Calculated properties

formula & symmetry & case & theory & B–Te nearest-neighbour bond length for charge +2 [Å] & off-center displacement of B (charge state +2) [Å] & B–Cd nearest-neighbour bond length for charge 0 [Å] & off-center displacement of B (charge state 0) [Å] & B–Cd nearest-neighbour bond length for charge -1 [Å] & off-center displacement of B (charge state -1) [Å] \\
\hline
Mg3CdTe4 & P-43m & B on Te's site, an ordered alloy & HSE06 & 2.27 & 2.12 & 2.41 & 0.05 & 2.26 & 0.09 \\